Crystal  Space group  Functional  Result
SnSi₂GeO₈  #5  LDA  ΔEf -2.41 eV/atom
CdMg₅O₆  #8  LDA  mean bond length between the Mg site and its 4 nearest neighbours 1.968 angstrom